Calculated properties

Within PBEsol, CsInS2 [R-3m] is found to have a volume of 26.2 Å³ per atom.
Within PBEsol, rhombohedral Al<sub>2</sub>GaIn<sub>2</sub>N<sub>5</sub> [R3m] (under uniaxial strain of +1% in the [1-100] direction) (remark: doubtful) is found to have a static dielectric constant of 11.2.